Computed values

Task: estimate the GGA-PBEsol result for V_O in zincite (ZnO) (neutral) (remark: a lower structure may have been missed; this charge state may not be the stable one).
Answer: separation between the vacancy site and its nearest Zn neighbour 1.71 Å and Zn-to-vacancy distance d(Zn–vac) for the 2nd–4th closest Zn atoms 1.77 Å